Formula	System	Functional	Remark	¹⁷O quadrupolar coupling constant C_Q [MHz]
amorphous InGaZnO₄	O atom (bonded to 3 Ga and 1 Zn; 3.44 Å from the defect) at interstitial H (charge -1; as H on metal; nearest metals Zn at 1.6 Å, Zn at 1.7 Å, In at 3.2 Å, In at 3.2 Å and Ga at 3.3 Å)	LAK on r2SCAN geometries	such values missed their lab check; a learned potential made the glass; usually not the lowest form at this charge; the sign means little, as η is near 1	-4.12